| compound | system | theory | remark | ¹⁷O isotropic hyperfine coupling constant [MHz] | principal ¹⁷O hyperfine coupling constant of smallest magnitude [MHz] | intermediate-magnitude principal value of the ¹⁷O hyperfine tensor [MHz] | ¹⁷O hyperfine principal value (largest in magnitude) [MHz] |
|---|---|---|---|---|---|---|---|
| a-InGaZnO4 (low density, 5.53 g/cc) | O atom (neighbours Ga at 2.01 Å (which has 5 O), In at 2.15 Å (7 O), In at 2.16 Å (5 O), In at 2.49 Å (4 O); 4.29 Å from the defect) at an O vacancy holding one H (charge 0; as H on metal; the missing O was bonded to 1 In, 1 Ga and 1 Zn; nearest metals Ga at 1.7 Å, Zn at 2.2 Å, In at 2.3 Å, Ga at 2.8 Å and Ga at 3.3 Å) | DFT (r2SCAN) | not checked against measurements; a learned potential made the glass; it may ionize in a larger cell; this form is never the stable one in HSE06 | -80.0 | -73.0 | -73.0 | -93.0 |
| amorphous indium gallium zinc oxide with an atomic ratio of In:Ga:Zn = 1:2:1 | O atom (neighbours Ga at 1.85 Å (which has 4 O), Ga at 1.88 Å (4 O), Zn at 2.05 Å (5 O); 2.89 Å from the defect) at an O vacancy with one H 3.7 Å away (charge 0; as H on metal; the missing O was bonded to 1 In and 2 Ga; the metals nearest to the vacant site are In at 1.7 Å, Ga at 1.8 Å, In at 2.7 Å, Ga at 2.8 Å and Ga at 3.2 Å) | DFT (r2SCAN) | not checked against measurements; a learned potential made the glass; it may ionize in a larger cell; this form is never the stable one in HSE06 | -98.0 | -87.0 | -87.0 | -120 |
| amorphous In2O3 | O atom (neighbours In at 2.21 Å (which has 6 O), In at 2.28 Å (6 O), In at 2.30 Å (5 O), In at 2.32 Å (4 O); 2.46 Å from the defect) at an O vacancy with one H 3.3 Å away (charge 0; as H on metal; the missing O was bonded to 3 In; the metals nearest to the vacant site are In at 1.6 Å, In at 2.1 Å, In at 2.4 Å, In at 3.1 Å and In at 3.8 Å) | DFT (r2SCAN) | not checked against measurements; a learned potential made the glass; this form is never the stable one in HSE06 | -41.6 | -31.1 | -31.2 | -62.6 |
| amorphous indium gallium zinc oxide with an atomic ratio of In:Ga:Zn = 2:1:3 | O atom (neighbours Zn at 1.96 Å (which has 3 O), Zn at 2.01 Å (4 O), In at 2.21 Å (5 O), In at 2.23 Å (5 O); 3.14 Å from the defect) at an O vacancy with one H 3.5 Å away (charge 0; as H on metal; the missing O was bonded to 1 Ga and 3 Zn; the metals nearest to the vacant site are Zn at 1.6 Å, Zn at 2.0 Å, Zn at 2.0 Å, Zn at 2.2 Å and Zn at 3.2 Å) | DFT (r2SCAN) | not checked against measurements; a learned potential made the glass; this form is never the stable one in HSE06 | -44.6 | -35.3 | -35.4 | -63.1 |
| amorphous indium gallium zinc oxide with an atomic ratio of In:Ga:Zn = 1:1:2 | O atom (neighbours Ga at 1.87 Å (which has 4 O), Zn at 1.94 Å (3 O), Zn at 2.11 Å (4 O), In at 2.26 Å (5 O); 2.51 Å from the defect) at an O vacancy with one H 2.1 Å away (charge 0; as H on metal; the missing O was bonded to 1 In, 1 Ga and 2 Zn; the metals nearest to the vacant site are Zn at 1.6 Å, Zn at 1.9 Å, In at 2.2 Å, Ga at 3.0 Å and Ga at 3.5 Å) | HSE06 on r2SCAN geometries | not checked against measurements; a learned potential made the glass; it may ionize in a larger cell; this form is never the stable one in HSE06 | -27.8 | -22.8 | -23.0 | -37.4 |
| amorphous indium-zinc oxide (1:2 In:Zn) | O atom (neighbours Zn at 1.89 Å (which has 4 O), Zn at 1.96 Å (3 O), Zn at 1.99 Å (4 O), In at 2.44 Å (6 O); 3.7 Å from the defect) at an O vacancy holding one H (charge 0; as H on metal; the missing O was bonded to 1 In and 3 Zn; nearest metals Zn at 2.0 Å, Zn at 2.3 Å, Zn at 2.3 Å, In at 2.4 Å and Zn at 2.7 Å) | HSE06 on r2SCAN geometries | not checked against measurements; a learned potential made the glass; it may ionize in a larger cell; this form is never the stable one in HSE06 | -66.9 | -52.8 | -53.1 | -94.8 |
| amorphous indium-zinc oxide (1:1 In:Zn) | O atom (neighbours Zn at 1.99 Å (which has 4 O), Zn at 2.01 Å (4 O), In at 2.01 Å (3 O); 3.89 Å from the defect) at an O vacancy holding one H (charge 0; as H on metal; the missing O was bonded to 1 In and 2 Zn; nearest metals Zn at 1.6 Å, In at 2.1 Å, Zn at 2.3 Å, In at 2.9 Å and Zn at 3.4 Å) | HSE06 on r2SCAN geometries | not checked against measurements; a learned potential made the glass; this form is never the stable one in HSE06 | -19.3 | -5.8 | -6.5 | -45.6 |
| amorphous gallium-zinc oxide (1:5 Ga:Zn) | O atom (neighbours Ga at 1.79 Å (which has 4 O), Zn at 1.89 Å (3 O), Zn at 1.97 Å (4 O); 3.08 Å from the defect) at an O vacancy holding one H (charge 0; as H on metal; the missing O was bonded to 4 Zn; nearest metals Zn at 1.9 Å, Zn at 2.0 Å, Zn at 2.1 Å, Zn at 2.4 Å and Zn at 3.6 Å) | LAK on r2SCAN geometries | not checked against measurements; a learned potential made the glass; this form is never the stable one in HSE06 | -41.7 | -31.7 | -31.9 | -61.5 |
| amorphous In-Ga-Zn oxide (In:Ga:Zn = 4:1:1) | O atom (neighbours Ga at 1.83 Å (which has 2 O), In at 2.07 Å (5 O), In at 2.08 Å (5 O); 2.58 Å from the defect) at an O vacancy holding one H (charge 0; as H on metal; the missing O was bonded to 3 In; nearest metals Ga at 2.0 Å, In at 2.3 Å, In at 2.3 Å, In at 2.6 Å and In at 3.7 Å) | LAK on r2SCAN geometries | not checked against measurements; a learned potential made the glass; the structure isn't a minimum in HSE06; it may ionize in a larger cell; this form is never the stable one in HSE06 | -28.6 | -16.1 | -16.6 | -53.1 |
| amorphous indium-zinc oxide (1:3 In:Zn) | O atom (neighbours Zn at 1.88 Å (which has 3 O), Zn at 1.92 Å (4 O), Zn at 1.98 Å (4 O); 3.53 Å from the defect) at an O vacancy holding one H (charge 0; as H on metal; the missing O was bonded to 1 In and 3 Zn; nearest metals Zn at 1.6 Å, In at 2.1 Å, Zn at 2.1 Å, Zn at 2.1 Å and Zn at 3.1 Å) | DFT (r2SCAN) | not checked against measurements; a learned potential made the glass; it may ionize in a larger cell; this form is never the stable one in HSE06 | -30.5 | -21.0 | -21.2 | -49.4 |
| amorphous indium gallium zinc oxide with an atomic ratio of In:Ga:Zn = 2:1:1 | O atom (neighbours Zn at 1.93 Å (which has 3 O), In at 2.07 Å (4 O), In at 2.14 Å (6 O); 2.59 Å from the defect) at an O vacancy with one H 2.0 Å away (charge 0; as H on metal; the missing O was bonded to 1 In, 1 Ga and 1 Zn; the metals nearest to the vacant site are Ga at 1.7 Å, In at 2.3 Å, Zn at 2.6 Å, Zn at 2.9 Å and Ga at 3.4 Å) | DFT (r2SCAN) | not checked against measurements; a learned potential made the glass; this form is never the stable one in HSE06 | -19.0 | -7.2 | -7.9 | -42.0 |
| amorphous gallium-zinc oxide (2:1 Ga:Zn) | O atom (neighbours Ga at 1.80 Å (which has 3 O), Zn at 1.98 Å (5 O), Zn at 1.98 Å (5 O); 2.04 Å from the defect) at an O vacancy with one H 3.6 Å away (charge 0; as H on metal; the missing O was bonded to 2 Ga and 1 Zn; the metals nearest to the vacant site are Ga at 1.6 Å, Ga at 1.8 Å, Zn at 2.1 Å, Ga at 3.2 Å and Ga at 3.3 Å) | HSE06 on r2SCAN geometries | not checked against measurements; a learned potential made the glass; this form is never the stable one in HSE06 | -24.0 | -10.5 | -10.8 | -50.9 |
| amorphous In-Ga-Zn oxide (In:Ga:Zn = 10:1:1) | O atom (neighbours Ga at 2.03 Å (which has 5 O), In at 2.07 Å (4 O), In at 2.10 Å (5 O), In at 2.29 Å (6 O); 3.58 Å from the defect) at an O vacancy holding one H (charge 0; as H on metal; the missing O was bonded to 4 In; nearest metals In at 1.9 Å, In at 2.0 Å, In at 2.5 Å, In at 2.9 Å and In at 4.1 Å) | HSE06 on r2SCAN geometries | not checked against measurements; a learned potential made the glass; it may ionize in a larger cell; this form is never the stable one in HSE06 | -36.8 | -28.2 | -28.6 | -53.6 |
| amorphous indium gallium zinc oxide with an atomic ratio of In:Ga:Zn = 1:4:1 | O atom (neighbours Ga at 1.87 Å (which has 4 O), Ga at 1.92 Å (4 O), Ga at 1.93 Å (3 O); 2.7 Å from the defect) at an O vacancy holding one H (charge 0; as H on metal; the missing O was bonded to 1 In and 2 Ga; nearest metals Ga at 1.7 Å, In at 2.2 Å, Ga at 2.9 Å, Ga at 3.2 Å and Ga at 3.6 Å) | DFT (r2SCAN) | not checked against measurements; a learned potential made the glass; it may ionize in a larger cell; this form is never the stable one in HSE06 | -147 | -133 | -134 | -174 |
| amorphous In-Ga-Zn oxide (In:Ga:Zn = 5:1:6) | O atom (neighbours Zn at 1.97 Å (which has 5 O), Zn at 1.99 Å (5 O), Zn at 2.01 Å (5 O), In at 2.17 Å (5 O); 2.9 Å from the defect) at an O vacancy holding one H (charge 0; as H on metal; the missing O was bonded to 1 In, 1 Ga and 2 Zn; nearest metals Ga at 1.6 Å, In at 2.0 Å, Zn at 2.6 Å, Zn at 2.7 Å and Zn at 2.7 Å) | HSE06 on r2SCAN geometries | not checked against measurements; a learned potential made the glass; it may ionize in a larger cell; this form is never the stable one in HSE06 | -45.9 | -34.3 | -34.3 | -69.2 |
| amorphous gallium-zinc oxide (1:2 Ga:Zn) | O atom (neighbours Ga at 1.89 Å (which has 3 O), Zn at 1.99 Å (4 O), Zn at 2.03 Å (5 O), Zn at 2.22 Å (4 O); 3.15 Å from the defect) at an O vacancy (charge +1; the missing O was bonded to 2 Ga and 1 Zn; nearest metals Zn at 1.4 Å, Ga at 2.1 Å, Ga at 2.5 Å, Ga at 2.7 Å and Ga at 3.3 Å) | LAK on r2SCAN geometries | not checked against measurements; a learned potential made the glass; this form is never the stable one in HSE06 | -55.1 | -40.8 | -41.3 | -83.1 |
| amorphous indium-gallium oxide (1:2 In:Ga) | O atom (neighbours Ga at 1.86 Å (which has 4 O), Ga at 1.88 Å (3 O), Ga at 2.00 Å (5 O); 3.51 Å from the defect) at an O vacancy holding one H (charge 0; as H on metal; the missing O was bonded to 2 In and 2 Ga; nearest metals Ga at 1.8 Å, In at 2.0 Å, In at 2.3 Å, Ga at 2.5 Å and Ga at 3.7 Å) | HSE06 on r2SCAN geometries | not checked against measurements; a learned potential made the glass; it may ionize in a larger cell; this form is never the stable one in HSE06 | -46.2 | -35.5 | -35.6 | -67.4 |
| amorphous In-Ga-Zn oxide (In:Ga:Zn = 1:1:4) | O atom (neighbours Zn at 1.93 Å (which has 3 O), Zn at 2.04 Å (4 O), Zn at 2.06 Å (5 O), In at 2.09 Å (5 O); 2.81 Å from the defect) at an O vacancy with one H 2.3 Å away (charge 0; as H on metal; the missing O was bonded to 1 In and 3 Zn; the metals nearest to the vacant site are Zn at 1.7 Å, Zn at 1.8 Å, Zn at 1.8 Å, In at 2.3 Å and Ga at 3.6 Å) | DFT (r2SCAN) | not checked against measurements; a learned potential made the glass; it may ionize in a larger cell; this form is never the stable one in HSE06 | -40.8 | -30.0 | -30.1 | -62.2 |